compound; space group; system; method; remark; result
cubic SrF2; Fm-3m; (111) surface, 13.2 Å film; HSE06@PBE; -; computed minimum vertical band gap 8.488 eV
CsCl-type SiRu; Pm-3m; neutral Ru vacancy, periodic cell with 32 atoms; PBEsol; -; electronic density of states near the Fermi level (within about 0.4 eV) 0.213 states/eV per atom
GeSi3C; Cm; -; PBEsol; -; "unit cell dimension a 18.57 Å; b 3.545 Å; c-axis lattice parameter 5.097 Å; density 3.475 g cm⁻³; average distance from each atom to its closest neighbor 2.065 Å; conventional-cell β 105.9 degrees"
InGa2N3; P3m1; Cd substituting for In (site 1 of 2), 1 in 6; PBE; doubtful: it includes the strain energy of another functional's geometry; ΔE_sub 1.82 eV